Calculated properties

According to GFN1-xTB (tight binding), Bi3SbTe6 (space group No. 160) (+1% isotropic strain within the (0001) plane) has an E_strain of 1.069 meV/atom and an average of the two in-plane principal stresses (tension taken as positive) of 0.570 GPa.
According to DFT (PBEsol), In2CS (space group No. 156) (-1% isotropic strain within the (0001) plane) has a lattice strain perpendicular to the (0001) planes of 0.481 %.
According to MACE-MPA-0 (machine-learned potential), In2GaP3 (space group No. 44) (remark: without LO-TO splitting) has a highest-frequency Γ mode without LO–TO splitting of 332 1/cm.
According to AM05, a two-dimensional structure of AsSbSTe2 (remark: doubtful: the k-points may have missed a band edge, or a crossing of bands) has a CBM depth below vacuum of 4.8 eV.
At the DFT (PBEsol) level, Zr2Ta3C5 (space group No. 12) (+1.5% isotropic strain within the (001) plane) shows a unit-cell parameter a of 10.77 Å, a b lattice parameter of 3.249 Å, a c of 7.818 Å, a ρ_calc of 11.01 g cm⁻³, a ⟨d_NN⟩ of 2.239 Å and a shortest center-to-vertex distance in the C coordination polyhedron of 2.218 Å.
According to DFT (r2SCAN), Nb2BAs (space group No. 194) has a volume per atom of 15 Å^3/atom.
According to DFT-LDA, MgCd2SSe2 (space group No. 44) (-1.2% isotropic strain within the (001) plane) has an E_strain of 1.077 meV/atom and an average of the two in-plane principal stresses (tension taken as positive) of -0.585 GPa.
According to r²SCAN+rVV10, GeSnO2 (space group No. 99) has an orientationally averaged effective hole mass (harmonic average) of 1.160 m0.
According to DFT (PBE), ZrVPt2Si2 (space group No. 31) (magnetic ordering: ferromagnetic) has a unit-cell parameter a of 3.882 Å, a b lattice parameter of 6.435 Å, a c of 7.438 Å, a ρ_calc of 10.52 g cm⁻³ and a ⟨d_NN⟩ of 2.507 Å.
According to MACE-MPA-0+D3(BJ) (machine-learned potential), GeSiN2 (space group R3m) (-2% biaxial strain in the (0001) plane) has a volume per atom of 13 Å^3/atom.
At the DFT (PBE) level, Ge4SSeTe2 (space group Pm) shows a theoretical VBM–CBM gap of 0.3 eV.
According to DFT (PBEsol), Pb2ZrTiO6 (space group No. 123) has a formation enthalpy of -2.4 eV per atom.
According to HSE06@PBE, LaAlTa2S8 (space group No. 5) has a theoretical VBM–CBM gap of 1.6 eV.
At the PBE0@PBE level, a two-dimensional structure of Al3Se2S shows a valence band maximum below the vacuum level of 6.7 eV.
According to DFT (PBE), HfNbV2O8 (space group No. 12) (-1.2% isotropic strain within the (100) plane) has a volume per atom of 11 Å^3/atom.
At the DFT (PBE) level, FeNi (space group Pm-3m) shows a net spin moment of 1.8 μB/atom. Measurements on Fe0.5Ni0.5 (alloy, Fm-3m) find a saturation moment per atom of 1.56 μB (single crystal, 300 K, disordered, volume magnetization).